W₃MoO₁₂ (space group I4mm, tetragonal) was studied in PBEsol (remark: doubtful), where its CBM effective mass equals 0.23 mₑ.

Na₄AgCl₅ (space group Immm, orthorhombic) (-0.5% [010] uniaxial strain) was studied in PBE, where its CBM effective mass equals 0.45 mₑ.

Within PBEsol, Tl₃ClBr₂ (space group P-6m2, hexagonal) is found to have a CBM effective mass of 0.28 mₑ.

Within PBEsol, MgCd₂ZnO₄ (space group Pm, monoclinic) (biaxial ε_∥ = +1.6%, (100) plane) is found to have a CBM effective mass of 0.14 mₑ.